hexagonal CrRu3 (P6_3/mmc, No. 194)
functional: DFT-r2SCAN
ρ: 11.00 g/cm3
energy relative to the most stable decomposition products: 41 meV/atom
cohesion energy: 5.55 eV atom⁻¹
electronic density of states at the Fermi level N(E_F): 0.76 per eV per atom

BaSO4 (P42/mcm), (102) surface
functional: DFT-r2SCAN
surface energy γ: 0.01 J/m2

orthorhombic CaCuNiTe3 (Ama2, No. 40)
functional: DFT-r2SCAN
ρ: 5.69 g/cm3
energy relative to the most stable decomposition products: 208 meV/atom
cohesion energy: 3.45 eV atom⁻¹
electronic density of states at the Fermi level N(E_F): 0.36 per eV per atom

rhombohedral Mo2SiO5 (R-3, No. 148)
functional: DFT-r2SCAN
ρ: 5.26 g/cm3
energy relative to the most stable decomposition products: 38 meV/atom
cohesion energy: 6.05 eV atom⁻¹
electronic density of states at the Fermi level N(E_F): 0.04 per eV per atom